Simulation summary

## 2H-WS2 (P63/mmc)
PBE results
calculated bandgap: 1.00 eV
experiment: band gap 1.3 eV (approximate)